rSCAN gives Al₂GaInO₆ [Cm] (remark: doubtful: it includes the strain energy of another functional's geometry) an enthalpy of mixing ΔH_mix from the Cm end members GaAlO₃ and InAlO₃ of -24.69 meV per atom.